First-principles data

Within r2SCAN+rVV10, Cu2InTe2S (space group Cc) is found to have a shear modulus of 18.9 GPa, a Young's modulus of 51.4 GPa, a Poisson ratio of 0.36, a density of 5.92 g/cm³, a hydrostatic bulk modulus of 62.0 GPa and a universal anisotropy index of 0.98.

Pd6GeSb2 (space group P-62m) was studied in r²SCAN, where its reflectance (450 nm) equals 51 %, its reflectance (550 nm) equals 60 %, its reflectance (633 nm) equals 62 % and its reflectance (650 nm) equals 61 %.

Within r²SCAN, Gd5Au2Sb (space group I4/mcm) is found to have a states at the Fermi level per eV per atom of its element (Gd 5d) of 1.11, a states at the Fermi level per eV per atom of its element (Gd 4f) of 0.033, a states at the Fermi level per eV per atom of its element (Au 5d) of 0.090, a states at the Fermi level per eV per atom of its element (Sb 5s) of 0.024 and a states at the Fermi level per eV per atom of its element (Sb 5p) of 0.16.

Within r2SCAN+rVV10, NaSnP (space group P3m1) is found to have a distance to the next valence band of 0.44 eV.

Within r²SCAN, EuGeRuO6 (space group P312) is found to have a quadrupole coupling size (Ru) of 20.0 MHz, a highest NQR line (Ru) of 5.77 MHz, a field gradient Vzz (O) of -5.79 ×10²¹ V/m², a field gradient's asymmetry (O) of 0.88, a quadrupole coupling size (O) of 3.58 MHz and a highest NQR line (O) of 0.967 MHz.

Within r²SCAN, Ca2Rh3IrAs4 (space group P-4m2) is found to have an electrons per atom (filled shells, As 4p) of 3.7 and a band centre from the Fermi level (filled shells, As 4p) of -4.54 eV.

TiTa6C3S6 (space group C2/m) was studied in r²SCAN, where its elastic constant (C44) equals 81.1 GPa, its elastic constant (C55) equals 81.2 GPa, its elastic constant (C66) equals 108 GPa, its elastic constant (C15) equals 7.6 GPa, its elastic constant (C25) equals -6.4 GPa and its elastic constant (C35) equals 0.9 GPa.

NiPt8 (space group I4/mmm) was studied in r²SCAN, where its log moment slope with log volume equals 1.42 and its hydrostatic bulk modulus equals 258 GPa.

LaPd6Ga4 (space group P-6m2) was studied in r²SCAN, where its reflectance (450 nm) equals 51 %, its reflectance (550 nm) equals 53 %, its reflectance (633 nm) equals 54 % and its reflectance (650 nm) equals 54 %.

Within r²SCAN, ZrCrAl6 (space group P4/mmm) is found to have an electrons per atom (filled shells, Zr 4d) of 3.6, a band centre from the Fermi level (filled shells, Zr 4d) of -2.06 eV, an electrons per atom (filled shells, Cr 3d) of 5.2, a band centre from the Fermi level (filled shells, Cr 3d) of -1.80 eV, an electrons per atom (filled shells, Al 3p) of 2.1 and a band centre from the Fermi level (filled shells, Al 3p) of -3.67 eV.

Co3MnSe4 (space group P-43m) was studied in r²SCAN, where its volume equals 21.4 Å³ per atom.

The Mössbauer signal from 237Np nuclei in TlGaNpBr6 (space group P42nm) was studied in r²SCAN, where its isomer shift against NpAl2 (Np) equals 0.00 mm/s.

SrAg2BS4 (space group I-42m) was studied in r²SCAN, where its unscreened plasma energy of free electrons equals 2.32 eV, its least unscreened plasma energy over polarisations equals 2.18 eV, its lowest plasmon equals 17.29 eV, its sunlight absorbed by an opaque piece equals 75 %, its daylight through a 10 nm film equals 86 % and its width of hyperbolic range equals 0.00 eV.

Within r²SCAN, La2RhZn (space group P21/m) is found to have a reflectance (450 nm) of 50 %, a reflectance (550 nm) of 49 %, a reflectance (633 nm) of 54 % and a reflectance (650 nm) of 55 %.

CaCuScSeS2 (space group Cmcm) was studied in r²SCAN, where its gap slope with pressure equals 4.8 meV/GPa, its calculated gap slope with log volume equals -0.28 eV, its calculated least direct gap slope with log volume equals -0.80 eV and its hydrostatic bulk modulus equals 57.9 GPa.

Within r²SCAN, La5Mg4In4 (space group I4/m) (remark: elastically unstable) is found to have a density of 5.35 g/cm³.